First-principles data

Calculations on the reaction O-AlH2(NMe3)* + NH3 → O-AlH(NH2)(NMe3)* + H2 (co-reactant's ligand exchange; following O-H* + AlH3(NMe3) → O-AlH2(NMe3)* + H2; the grafted Al is bonded to one O of the surface) on low-cristobalite SiO2(101) carrying 4.9 single (Q³) SiOH groups per 100 Å² (simulation box cross-sectional area: 1.63 nm2) with r²SCAN+rVV10 (remark: charges from the smooth valence density) yield a Bader charge of the reacting O atom at the transition state of -1.47 e, a Bader charge of the reacting Al atom at the transition state of 2.38 e and a Bader charge of the reacting N atom at the transition state of -1.49 e.